Computed values

We ran HSE06+rVV10 on r²SCAN+rVV10 geometries on one Mo atom on free-standing monolayer 1T-HfSe2 with two Se vacancies, one in each face and as close as they can be (remark: the same calculation in r2SCAN+rVV10 missed its lab check; the empty opening is metastable) and found that its energy of the most strongly bound site measured from the adatom state on the pristine sheet is -1.18 eV.

When single In atom on freestanding 1H-phase WSe2 monolayer with both Se atoms removed from each of two neighbouring columns is calculated with rev-vdW-DF2 on r²SCAN+rVV10 geometries (remark: the same calculation in r2SCAN+rVV10 missed its lab check; the highest hop lies on one face, not in the crossing), the saddle-point energy for permeation through the sheet, relative to an adatom on the pristine sheet is -0.20 eV.